r²SCAN+rVV10 run on anatase TiO2 with 1 Al for Ti and 1 Cl for O in 8 formula units, lowest arrangement found, stress-free, space group P1 (remark: not checked against measurements) finished: average Ti bond length = 1.939 Å, minimum Ti bond distance d_min = 1.806 Å, Ti effective coordination number = 5.5, largest titanium shift from the ideal position = 0.28 Å, average Al bond length = 1.897 Å, minimum Al bond distance d_min = 1.771 Å
r²SCAN+rVV10 run on rutile-type TiO2 with 1 Al and 1 Sb substituted on the Ti sublattice per 16-formula-unit cell, lowest arrangement found, stress-free, space group Fmm2 (remark: not checked against measurements) finished: average Ti bond length = 1.953 Å, minimum Ti bond distance d_min = 1.878 Å, Ti effective coordination number = 6, largest titanium shift from the ideal position = 0.10 Å, average Sb bond length = 1.978 Å, minimum Sb bond distance d_min = 1.973 Å
r²SCAN+rVV10 run on anatase TiO2 with 1 In for Ti and 1 interstitial Li in 8 formula units, lowest arrangement found, stress-free, space group Cm (remark: not checked against measurements) finished: average Ti bond length = 1.948 Å, minimum Ti bond distance d_min = 1.841 Å, Ti effective coordination number = 5.8, largest titanium shift from the ideal position = 0.13 Å, average In bond length = 2.119 Å, minimum In bond distance d_min = 2.067 Å
r²SCAN+rVV10 run on anatase TiO2, (101) film at +0.5% biaxial strain, space group C2/m (remark: not checked against measurements) finished: average Ti bond length = 1.948 Å, minimum Ti bond distance d_min = 1.925 Å, Ti effective coordination number = 6, largest titanium shift from the ideal position = 0.01 Å, largest oxygen shift from the ideal position = 0.01 Å
r²SCAN+rVV10 run on α-PbO2-type polymorph of TiO2 with 1 substitutional C (Ti site) per 8 TiO2 units, P1 crystal, free of mechanical stress (remark: not checked against measurements; the α-PbO2-type cell's phonons weren't tested) finished: average Ti bond length = 1.917 Å, Ti effective coordination number = 5, average C bond length = 1.291 Å, C effective coordination number = 3
r²SCAN+rVV10 run on rutile TiO2 with 4 Ta_Ti + 1 V_Ti per 12 f.u., most stable configuration found, stress-free, Pm symmetry (remark: not checked against measurements; the rutile cell can't hold a distortion that may lower it) finished: average Ti bond length = 1.947 Å, minimum Ti bond distance d_min = 1.813 Å, Ti effective coordination number = 5.6, largest titanium shift from the ideal position = 0.16 Å, average Ta bond length = 1.965 Å, minimum Ta bond distance d_min = 1.843 Å
r²SCAN+rVV10 run on anatase TiO2 supercell of 8 formula units with 1 Ti replaced by Lu and 1 H added interstitially, lowest-energy arrangement identified, zero stress, space group Cm (No. 8) (remark: not checked against measurements) finished: average Ti bond length = 1.941 Å, Ti effective coordination number = 5.7, average Lu bond length = 2.152 Å, Lu effective coordination number = 5.8, average H bond length = 0.973 Å, H effective coordination number = 1
r²SCAN+rVV10 run on coherent rutile TiO2/SnO2 multilayer with periodic (100) stacking, alternating 3 and 1 cation planes, zero stress, space group P2 (remark: not checked against measurements) finished: average Ti bond length = 1.961 Å, minimum Ti bond distance d_min = 1.919 Å, Ti effective coordination number = 6, largest titanium shift from the ideal position = 0.08 Å, average Sn bond length = 2.040 Å, minimum Sn bond distance d_min = 2.025 Å
r²SCAN+rVV10 run on anatase TiO2 with 1 Zn for Ti and 2 Sb for Ti in 8 formula units, lowest arrangement found, stress-free, space group P2 (remark: not checked against measurements) finished: average Ti bond length = 1.945 Å, Ti effective coordination number = 5.7, average Sb bond length = 1.970 Å, Sb effective coordination number = 6, average Zn bond length = 2.071 Å, Zn effective coordination number = 5.7
r²SCAN+rVV10 run on anatase TiO2 with 4 interstitial H and 1 Ti vacancy in 16 formula units, most stable configuration found, cell and ions fully relaxed, P-4 symmetry (remark: not checked against measurements) finished: average Ti bond length = 1.943 Å, minimum Ti bond distance d_min = 1.815 Å, Ti effective coordination number = 5.9, largest titanium shift from the ideal position = 0.10 Å, largest oxygen shift from the ideal position = 0.27 Å, average H bond length = 0.993 Å
r²SCAN+rVV10 run on α-PbO2 phase of TiO2 with 2 bismuth in place of titanium and 1 oxygen vacancy per 16 formula units, most stable configuration found, fully relaxed cell, P1 symmetry (remark: not checked against measurements; the α-PbO2-type cell is partly reconstructed; the α-PbO2-type cell's phonons weren't tested) finished: average Ti bond length = 1.935 Å, Ti effective coordination number = 5.3, average Bi bond length = 2.213 Å, Bi effective coordination number = 4.8
r²SCAN+rVV10 run on (Y, Cl) co-doped anatase TiO2 (1 Y_Ti + 1 Cl_O in 8 f.u.), lowest-energy arrangement identified, zero stress, space group Cm (No. 8) (remark: not checked against measurements; functionals give different space groups) finished: average Ti bond length = 1.940 Å, minimum Ti bond distance d_min = 1.820 Å, Ti effective coordination number = 5.4, largest titanium shift from the ideal position = 0.32 Å, average Y bond length = 2.224 Å, minimum Y bond distance d_min = 2.137 Å
r²SCAN+rVV10 run on rutile TiO2 with 1 Sr_Ti and 1 V_O per 8-f.u. cell, lowest-energy arrangement identified, zero stress, space group Cm (No. 8) (remark: not checked against measurements) finished: average Ti bond length = 1.900 Å, minimum Ti bond distance d_min = 1.711 Å, Ti effective coordination number = 4.9, largest titanium shift from the ideal position = 0.61 Å, average Sr bond length = 2.439 Å, minimum Sr bond distance d_min = 2.369 Å
r²SCAN+rVV10 run on rutile TiO2 with 2 Sc_Ti and 1 V_O per 8-f.u. cell, -2% biaxially strained (110) film, most stable arrangement identified, orthorhombic Imm2 (remark: not checked against measurements; for one orientation of the dopants) finished: average Ti bond length = 1.889 Å, minimum Ti bond distance d_min = 1.749 Å, Ti effective coordination number = 5.1, largest titanium shift from the ideal position = 0.42 Å, average Sc bond length = 2.080 Å, minimum Sc bond distance d_min = 2.041 Å
r²SCAN+rVV10 run on (Ta, N) co-doped anatase TiO2 (1 Ta_Ti + 1 N_O in 8 f.u.), lowest-energy arrangement identified, zero stress, space group Cm (No. 8) (remark: not checked against measurements) finished: average Ti bond length = 1.951 Å, minimum Ti bond distance d_min = 1.884 Å, Ti effective coordination number = 5.9, largest titanium shift from the ideal position = 0.08 Å, average Ta bond length = 1.984 Å, minimum Ta bond distance d_min = 1.948 Å
r²SCAN+rVV10 run on silicon-alloyed rutile TiO2 containing 1 Si in place of Ti per 8 formula units, C2 phase, (001) film, biaxial strain of +2% (remark: not checked against measurements) finished: average Ti bond length = 1.946 Å, minimum Ti bond distance d_min = 1.857 Å, Ti effective coordination number = 5.6, largest titanium shift from the ideal position = 0.18 Å, average Si bond length = 1.773 Å, minimum Si bond distance d_min = 1.751 Å